Q: What does DFT (PBEsol) give for Ge3Si2C3 (Pm) (+1.6% biaxial strain in the (100) plane)?
A: The volume is 14.0 Å³/atom.

Q: What does PET-MAD-S 1.6 (machine-learned potential) give for SnSi₃Ge₄ (#115) (-0.8% uniaxial strain along [001])?
A: The volume is 23.0 Å³/atom.

Q: What does DFT (PBE) give for BaYAs (#139) (-1% biaxial strain in the (110) plane)?
A: The volume is 28.7 Å³/atom.

Task: estimate the PBE+D3(BJ) result for CdSiN2 (P3m1) (at 3 GPa).
Answer: volume 11.9 Å³/atom